Simulation summary

ZrPtSn (100) [No. 216], outermost layer half a layer of Pt, subsurface ZrSn; r2SCAN; E_vac − E_F 3.94 eV
Ti4SiN2 [Cmcm], (001) surface, ending in Ti over N; r2SCAN; E_vac − E_F 3.53 eV
Cu₂RuO₅ (111̄) [No. 12], outermost layer O, subsurface half a layer of Cu and O; r2SCAN; E_vac − E_F 5.65 eV
hcp Ho (101̄0), outermost layer Ho, subsurface Ho; r2SCAN; E_vac − E_F 3.34 eV; vs expt.: Ho (P63/mmc): work function 3.09 eV (thermionic)
Ge2Te2S [Cmc21], (001) surface, ending in TeS over Ge; r²SCAN+rVV10; E_vac − E_F 4.85 eV
Zr₃Ti₂Ga₃ (0001) [No. 193], outermost layer half a layer of Ti, subsurface Zr₃Ga₃; r2SCAN; E_vac − E_F 3.53 eV
Mn₃B (001) [No. 63], outermost layer MnB, subsurface Mn; r2SCAN; E_vac − E_F 4.18 eV
La₄PtTe₂S (100) [No. 10], outermost layer La, subsurface TeS; r²SCAN+rVV10; E_vac − E_F 2.62 eV
Ti₅Si₂P₂ (001) [No. 64], outermost layer 2 Ti, subsurface Si; r2SCAN; E_vac − E_F 3.40 eV
epsilon-NiIn [P6/mmm], (10-11) surface, ending in 2 Ni over In; r2SCAN; E_vac − E_F 4.43 eV
Nb₂W₃Mo₂ (0001) [No. 166], outermost layer Nb, subsurface W; r2SCAN; E_vac − E_F 3.41 eV
LuCu2 [Imma], (101) surface, ending in 2 Cu over Lu; r2SCAN; E_vac − E_F 4.30 eV
La5V3O7S6 [Pmmn], (010) surface, ending in O over La; r2SCAN; E_vac − E_F 3.98 eV
La₅Si₃O (101) [No. 140], outermost layer Si, subsurface La; r2SCAN; E_vac − E_F 3.02 eV
V-phase Sc₂AlSi₂ (110), outermost layer Sc, subsurface 2 Al; r2SCAN; E_vac − E_F 3.58 eV
Pd₂AuBi (111) [No. 225], outermost layer Pd, subsurface Au; r2SCAN; E_vac − E_F 4.68 eV
SrPtSi (111) [No. 198], outermost layer 3 Si, subsurface Pt; r2SCAN; E_vac − E_F 4.35 eV
CeYb₃S₆ (001) [No. 11], outermost layer Yb, subsurface S; r²SCAN+rVV10; E_vac − E_F 6.34 eV
MgInCr₄Se₈ (111) [No. 216], outermost layer In, subsurface 3 Se; r2SCAN; E_vac − E_F 5.26 eV
CsCl-type AgZn (100), outermost layer Zn, subsurface Ag; r2SCAN; E_vac − E_F 3.80 eV
Zr₂CO (0001) [No. 166], outermost layer half a layer of O, subsurface Zr; r2SCAN; E_vac − E_F 4.20 eV
Au₄In (001) [No. 12], outermost layer Au, subsurface Au and Au; r2SCAN; E_vac − E_F 4.90 eV
Pd2Si [P4/nmm], (111) surface, ending in Si over Pd; r2SCAN; E_vac − E_F 5.02 eV; vs expt.: Pd2Si (P-62m): work function 5.1 eV
FeCoB₂ (100) [No. 38], outermost layer CoB, subsurface FeB; r2SCAN; E_vac − E_F 5.00 eV
Cu₃Si (001) [No. 59], outermost layer Cu, subsurface Si; r2SCAN; E_vac − E_F 4.68 eV
Hf6PtAl2 [P-62m], (10-10) surface, ending in half a plane of Hf over Hf2Pt; r2SCAN; E_vac − E_F 3.85 eV
NaSnS₂ (213̄4) [No. 166], outermost layer NaSnS₂, subsurface NaSnS₂; r2SCAN; E_vac − E_F 4.18 eV
PrCo₂In (100) [No. 51], outermost layer half a layer of Co, subsurface PrCoIn; r2SCAN; E_vac − E_F 3.61 eV
Sc₃O (0001) [No. 193], outermost layer 3 Sc, subsurface O; r2SCAN; E_vac − E_F 3.90 eV
cubic Laves phase EuAl₂ (110), outermost layer Al, subsurface EuAl; r2SCAN; E_vac − E_F 4.22 eV
LaAs₂ (121̄) [No. 14], outermost layer La, subsurface LaAs₃; r²SCAN+rVV10; E_vac − E_F 3.81 eV
Eu8In3 [P-1], (001) surface, ending in half a plane of Eu over Eu; r2SCAN; E_vac − E_F 2.30 eV